| compound | system | method | remark | result |
|---|---|---|---|---|
| amorphous SiO$_2$ bearing 1.4 free OH groups per nm² | ligand transfer O* + TiF4 → O-TiF3* + F*, which hands F to a top Si atom (originally bonded to 4 O), 1.45 nm² cell | r2SCAN+rVV10 | not checked against measurements; a higher saddle may lie on the way; one patch of a glass that a learned potential made; the barrier may be largely the molecule's release from another site; the site is in a strained three-membered ring; the surface is metastable, as it has a lower form | intrinsic activation energy (relative to the adsorbed reactant) 0.64 eV; energy of the TS referenced to the separated reactants -0.34 eV; reverse barrier 1.72 eV |
| amorphous WO3 with 4.1 OH per nm² (a model of tungsten's native oxide) | reaction Mo(NtBu)2(NMe2)2 → Mo(NtBu)2(NMe2)* + NMe2* (Mo(NtBu)2(NMe2)2 = bis(tert-butylimido)bis(dimethylamido)molybdenum), 1.46 nm² cell | optB88-vdW//r2SCAN+rVV10 | r2SCAN+rVV10 missed its lab check on barriers; a lower path may exist; one patch of a glass that a learned potential made | E$_a$ from the adsorbed state 0.42 eV; transition-state energy referenced to the reactants at infinite separation -1.27 eV |
| amorphous Al2O3 | reaction Al-O + H2O → Al-OH + H-O of one molecule with one Al-O bond, at one 1.79 Å bond picked as typical, with the attacked Al bonded to 4 O, and the leaving O to 3 Al at angles of 125° and 134° to the bond | r2SCAN on r2SCAN+rVV10 geometries | barely checked against measurements; a learned potential made the glass; other bonds change too; probably about 0.2 eV too low, to judge by coupled cluster on molecules; the search is unsure in glasses with a metal; includes the molecule's move from another atom, where it may react more easily; the attacked bond doesn't fully break | barrier height from the molecule's lowest-energy configuration adjacent to the bond 2.04 eV |
| Si$_{0.5}$Ge$_{0.5}$(100)-(2×1) with one Cl per dimer atom | etch step Cl2(g) → Cl (held as an anion, near the surface but with no covalent bond to it) + Cl (on the site's own Si and its neighbour Ge), with the surface's Si-Ge (the named bond) parted (the first reaction of Cl2 near the Si-Ge dimer bond of (*Ge)(*GeCl)(*Si)SiCl), 1.22 nm² cell | r2SCAN+rVV10 | this method missed its lab check on barriers; another bond may react more easily; one random arrangement of the alloy | intrinsic activation energy (relative to the adsorbed reactant) 0.53 eV; energy of the TS referenced to the separated reactants 0.33 eV; reverse barrier 0.62 eV; overall energy barrier (largest energy rise from any state to any later state) 0.53 eV |
| amorphous ZrO2 | reaction Zr-O + H2 → Zr-H + H-O of one molecule with one Zr-O bond, at one 2.02 Å bond picked as typical, with the attacked Zr bonded to 7 O, and the leaving O to 3 Zr at angles of 107° and 145° to the bond | PBE0-D3(BJ) on r2SCAN+rVV10 geometries | barely checked against measurements; a learned potential made the glass; other bonds change too; probably about 0.2 eV too low, to judge by coupled cluster on molecules; the search is unsure in glasses with a metal; includes the molecule's move from another atom, where it may react more easily; the attacked bond doesn't fully break | barrier height from the molecule's lowest-energy configuration adjacent to the bond 1.39 eV |
| H-terminated Si(001)-(2×1) | reaction GeH3(g) + H* → GeH4(g) (abstraction by a radical) at a surface Si atom, 2.36 nm² cell | HSE06-D3(BJ)//r2SCAN+rVV10 | r2SCAN+rVV10 missed its lab check on barriers; a barrierless path may exist | E$_a$ (from the adsorbed state) 0.10 eV; E(TS) − E(separated reactants) -0.25 eV; ΔE‡_rev (adsorbed products → TS) 0.29 eV; overall kinetic barrier (largest E$_{later}$ − E$_{earlier}$ over all pairs of states, counting desorption) 0.26 eV |
| clean Ge(001)-(2×1) apart from the reaction site | reaction Cl* + H* → HCl(g) (recombinative desorption) at neighbouring atoms of two dimers in one row (Ge-Cl and Sn-H), 2.56 nm² cell | rev-vdW-DF2//r2SCAN+rVV10 | r2SCAN+rVV10 missed its lab check on barriers | E$_{act}$ 0.91 eV; ΔE‡_rev (adsorbed products) 0.14 eV; overall kinetic barrier for reaction and desorption (largest cumulative climb between any state and a later one) 1.06 eV |
| 2×1 reconstruction of the clean Si(001) surface | reaction SiH4(g) → SiH3* + H* (dissociative adsorption; SiH3 goes to the Si atom and H to the Ga atom) at the two atoms of one dimer (bare Si and bare Ga), 2.36 nm² cell | HSE06-D3(BJ)//r2SCAN+rVV10 | r2SCAN+rVV10 missed its lab check on barriers; a lower path may exist | activation barrier from the adsorbed state 0.79 eV; apparent barrier referenced to separated reactants 0.22 eV; reverse barrier 1.62 eV; overall activation energy, largest rise from any state to a later one 0.79 eV |